DFT results

According to DFT (r2SCAN), Sr2AgGe (P21/m) has a ρ × λ (worst axis) of 66.9 ×10⁻¹⁶ Ω m².

According to DFT (r2SCAN), BaCu7Zn5 (Imm2) has a ΔH_f of 0.0 eV/atom.